Simulation summary

Formula & Case & Functional & net Bader charge on Se in the ground state [e] & Bader charge difference Δq of Se (defective minus pristine crystal) [e] \\
\hline
ZnSe (zinc selenide) & Cl$_{\mathrm{Se}}$ center, charge +1, atom: Se with 4 Zn at 2.41 to 2.48 Å, 4.0 Å from the defect & DFT (r2SCAN) & -0.79 & 0.01 \\